First-principles data

With DFT (r2SCAN), we obtain for the (010) surface plane of LaRuSi2 (lanthanum ruthenium silicide) in P21/m (10.2 Å film) a density of states within about 0.2 eV of the Fermi level of 0.447 states/eV per atom. With hybrid DFT (HSE06), we obtain for neutral Hf on the Zr site in HfZrNb2N4 (hafnium zirconium niobium nitride) in P-6m2 (32-atom cell) a density of states within about 0.4 eV of the Fermi level of 0.299 states/eV per atom. With DFT (r2SCAN), we obtain for Zn on the Al site in Ca-Mg-Pt-Al compound CaMgPt2Al2 in P-3m1 (1 in 12) (remark: doubtful) a density of states within about 0.4 eV of the Fermi level of 0.367 states/eV per atom. Calculations on Cd on the Sr site in tetragonal strontium hafnate in I4/mcm (1 in 8) with DFT (r2SCAN) (remark: doubtful: the cell's symmetry or starting geometry may have kept it from a lower structure) yield a substitution energy of 4.92 eV. Calculations on neutral interstitial H in Y-Pd compound Y3Pd2 in R-3 (30-atom cell, Y-rich) with DFT (r2SCAN) yield a formation energy of -0.89 eV. With hybrid DFT (HSE06), we obtain for the (10-11) surface of W7Co6 in R-3m (12.2 Å film) a work function of 4.69 eV. With DFT (PBEsol), we obtain for Hf on the Zr site in Zr-Pd-Ni-In compound Zr2PdNi3In2 in P-4m2 (1 in 8) a substitution energy of 0.05 eV. Calculations on the (100) surface of Ir3Zn in Imm2 (6.8 Å film) with DFT (PBEsol) yield a density of states within about 0.2 eV of the Fermi level of 1.111 states/eV per atom. Calculations on LaIr2O6 (lanthanum iridium oxide) in P-31m with DFT (r2SCAN) yield a lattice constant a of 5.284 Å, a lattice constant c of 5.103 Å, a density of 8.334 g/cm³, a mean distance to the nearest neighbour of 2.042 Å and a mean distance from Ir to its 6 nearest neighbours of 1.992 Å. With hybrid DFT (HSE06), we obtain for a neutral Zr vacancy in Zr2MoB6 in P6/mmm (27-atom cell) a density of states within about 0.4 eV of the Fermi level of 0.221 states/eV per atom. With DFT (PBEsol), we obtain for Ir6CoGa5 in Immm a net magnetic moment of 0.20 μB per atom. Calculations on Hg on the Al site in AlNbO4 (aluminum niobate) in I41md (1 in 6) with hybrid DFT (HSE06) (remark: doubtful: a missing or small moment may come from starting with too little spin, or none) yield a calculated gap between filled and empty levels of 0.000 eV. With revM06, we obtain for Ga on the Cu site (site 1 of 2) in kesterite Cu2ZnGeTe4 (1 in 10) (remark: doubtful) a calculated widest gap near the Fermi level of 1.146 eV and a calculated gap between filled and empty levels of 1.146 eV. With hybrid DFT (HSE06), we obtain for Ag2SnGeBr6 in R3 a calculated widest gap near the Fermi level of 3.463 eV and a calculated gap between filled and empty levels of 3.463 eV. With M06-SX, we obtain for Ga2GeSe in I-42d a calculated band gap of 1.42 eV. With PET-OMAD-S (machine-learned potential), we obtain for CdHgMg4S4Se2 in Pm a shear modulus (Hill average) of 15.69 GPa, a Young's modulus (Hill average) of 42.84 GPa, a highest zone-centre vibration of the computed cell of 333.8 cm⁻¹, an energy of mixing from HgMg2S2Se and CdMg2S2Se in the R3m structure of 0.353 meV/atom, a Poisson's ratio (Hill average) of 0.365 and a longitudinal speed of sound in a polycrystal of 4.330 km/s.